{"compound": "MnP-type NiSi (111) twin boundary with Al in place of Ni", "system": "GB solute coverage = 0.88 atoms nm⁻²", "method": "DFT-PBEsol", "remark": "not checked against measurements", "segregation energy at the most favourable site relative to the corresponding bulk NiSi site, negative if bound [eV]": -1.40}